Computed values

Q: What does rev-vdW-DF2 give for Si₃H₈* on Si-terminated NbSi₂(10-12) precovered with 13.7 Si*/nm² (slab cell with a surface area of 1.53 nm²) (remark: the layer has a lower arrangement that the search missed)?
A: The longest Si-H bond length within the adsorbate is 1.50 Å and the Si-Si bond length within the adsorbate is 2.35 Å.

Q: What does rev-vdW-DF2 give for SiH3Cl adsorbed on Si-terminated CoSi2(111) precovered with 3.4 (EtCp) per nm² (1.49 nm² cell) (remark: the layer has a lower arrangement that the search missed)?
A: The longest Si-H bond length within the adsorbate is 1.49 Å and the Si-Cl bond length within the adsorbate is 2.08 Å.

Task: estimate the rev-vdW-DF2 result for the SiH₃Cl adsorbate on a tetragonal WSi₂(112) slab with Si termination and a pre-existing Si adlayer of 9.6 atoms/nm² (slab cell with a surface area of 1.24 nm²).
Answer: longest Si-H bond length within the adsorbate 1.50 Å and Si-Cl bond length within the adsorbate 2.09 Å